DFT results

Q: What does LDA give for the (11-20) surface of CaPtAl2 (R3m) (8.6 Å film)?
A: The work function is 4.0 eV.

Task: estimate the HSE06 result for a (110) film of PtAuGa2 (about 9 Å thick (on the ordered crystal's own axes), with In for the outermost Ga) (remark: doubtful).
Answer: density of states within about 0.2 eV of the Fermi level 0.409 states/eV per atom

Q: What does HSE06 give for a Vac_Y (q = 0) center in tetragonal YRuRh₂C (P4/mmm) (30-atom cell, chemical potentials of the pure elements) (remark: doubtful: it includes the strain energy of another functional's geometry)?
A: The defect formation energy is 6.0 eV.

Q: What does PBEsol give for monoclinic In₃Ga₃AsP₅ (Pm)?
A: The hole mass (harmonic mean over directions) is 0.193 m_e, the shear modulus (Hill average) is 28.67 GPa, the Young's modulus (Hill average) is 75.16 GPa, the highest zone-centre vibration of the computed cell is 380.5 cm⁻¹, the energy of mixing from InGaP2 and InGaAs2 in the Cmmm structure is 1.767 meV/atom and the Poisson's ratio (Hill average) is 0.311.

Q: What does HSE06 give for the (1 1 0) facet of cubic Rb₂KCoH₆ (Fm-3m) (d_slab = 5.9 Å)?
A: The ionization energy is 4.0 eV.

Q: What does HSE06 give for hexagonal Zr₅AgSn₃ (P6₃/mcm)?
A: The density of states within about 0.4 eV of the Fermi level is 0.563 states/eV per atom.

Q: What does GW (G₀W₀@r2SCAN) give for a Vac_Sn (q = 0) center (site 5 of 5) in monoclinic Mg₃Sn₅O₈ (Pm) (32 atoms per supercell)?
A: The theoretical gap between filled and empty levels is 0.957 eV.

Q: What does AM05 give for a Hf_Ta center (site 1 of 2) in rhombohedral Ta₄Mo₃ (R-3m) (1-in-16 replacement)?
A: The density of states within about 0.4 eV of the Fermi level is 0.831 states/eV per atom.

Q: What does PBEsol give for Cd substituting for Cu in CaNi3CuB (P6/mmm) (1 in 6)?
A: The density of states within about 0.4 eV of the Fermi level is 0.382 states/eV per atom.

Q: What does MACE-MPA-0 (machine-learned potential) give for a neutral N vacancy (next to 3 Al and 1 Ga) in GaAl6N3P4 (R3m) (42-atom cell, from the pure elements)?
A: The defect formation energy is 2.6 eV.

Task: estimate the HISS result for a (100) film of NiS2 (about 9 Å thick, with Te for the outermost S).
Answer: theoretical band gap 0.0 eV

Q: What does r2SCAN+rVV10 give for monoclinic Ca₂Sc₂AlZn₇ (Pm) (distant dopant pair) (remark: doubtful)?
A: The interaction energy of the pair (negative for attraction) is -0.015 eV.